Computed values

Within r2SCAN+D3(BJ), CsK3H4 (I4/mmm) (remark: without LO-TO splitting) is found to have a top zone-centre optical mode of 723 cm^-1.
MnNi5 (Cmmm, #65) was studied in PBEsol (remark: without LO-TO splitting), where its top zone-centre optical mode equals 292 cm^-1.
Within r²SCAN, Ca3Hg2Ga (P4/mmm, #123) (remark: without LO-TO splitting) is found to have a top zone-centre optical mode of 178 cm^-1.
Ba2LaRuO6 (R-3, #148) (+1% [0001] uniaxial strain) was studied in PET-OMat-S+D3(BJ) (machine-learned potential) (remark: not the ground state; without LO-TO splitting), where its top zone-centre optical mode equals 721 cm^-1.
Pb3PO4F3 (P1) was studied in SevenNet-0 (machine-learned potential) (remark: without LO-TO splitting), where its top zone-centre optical mode equals 980 cm^-1.
Within PET-OMat-S (machine-learned potential), zinc silicon diarsenide (R3m, #160) (under 6 GPa pressure) (remark: without LO-TO splitting) is found to have a top zone-centre optical mode of 451 cm^-1.
Within PET-MAD-S 1.6 (machine-learned potential), tetragonal platinous sulfide (-3% (100) biaxial strain) (remark: without LO-TO splitting) is found to have a top zone-centre optical mode of 515 cm^-1.
Within PBEsol, HfAg (P21/m, #11) (remark: doubtful: it relaxed to a cell whose proportions differ from the given one's by over 8%; without LO-TO splitting) is found to have a top zone-centre optical mode of 195 cm^-1.
Within r²SCAN, Ca4SeTe3 (Cmmm) (remark: without LO-TO splitting) is found to have a top zone-centre optical mode of 242 cm^-1.
Within HSE06, CrCo2Al (Fm-3m) (+2% biaxial strain in the (001) plane) (remark: doubtful: the cell isn't fully relaxed; without LO-TO splitting) is found to have a top zone-centre optical mode of 311 cm^-1.
Within PBEsol, ScGaN2 (Pmn21) (remark: without LO-TO splitting) is found to have a top zone-centre optical mode of 642 cm^-1.
Within PBEsol, ScHfN2 (R-3m, #166) (remark: without LO-TO splitting) is found to have a top zone-centre optical mode of 593 cm^-1.
Within PBEsol, CdHgZn2Se4 (P3m1) (+4.5% shear strain between [11-20] and [1-100]) (remark: without LO-TO splitting) is found to have a top zone-centre optical mode of 223 cm^-1.
Within vdW-DF-C09, CsSbS2 (R-3m, #166) (remark: without LO-TO splitting) is found to have a top zone-centre optical mode of 253 cm^-1.
Mg3AlGaS6 (R3m) was studied in PBEsol (remark: without LO-TO splitting), where its top zone-centre optical mode equals 423 cm^-1.
Y4Ir3Pd (P4/mmm) was studied in HSE06 (remark: without LO-TO splitting), where its top zone-centre optical mode equals 219 cm^-1.
Within PBEsol, Cs4TlF5 (I4) (remark: without LO-TO splitting) is found to have a top zone-centre optical mode of 211 cm^-1.
Within PBEsol, NaLi3Be2S4 (Cm, #8) (under 4 GPa pressure) (remark: without LO-TO splitting) is found to have a top zone-centre optical mode of 635 cm^-1.
Nb2RuCo (P4/mmm, #123) was studied in PET-OMat-S (machine-learned potential) (remark: without LO-TO splitting), where its top zone-centre optical mode equals 235 cm^-1.
Within LDA, GaInAs2 (R-3m, #166) (remark: without LO-TO splitting) is found to have a top zone-centre optical mode of 151 cm^-1.
Within HSE06, CdHgZn2S4 (I-4, #82) (fixed CdHgZn2Se4 cell) (remark: without LO-TO splitting) is found to have a top zone-centre optical mode of 254 cm^-1.
Within r²SCAN, In4GaP5 (I-4, #82) (-3% [100] uniaxial strain) (remark: without LO-TO splitting) is found to have a top zone-centre optical mode of 359 cm^-1.
YbNi2Si2 (I4/mmm, #139) (+1.5% equibiaxial strain in (100), other strain components zero) was studied in PBEsol (remark: without LO-TO splitting), where its top zone-centre optical mode equals 364 cm^-1.
Zn8PdPt (P4/m, #83) was studied in r²SCAN (remark: without LO-TO splitting), where its top zone-centre optical mode equals 204 cm^-1.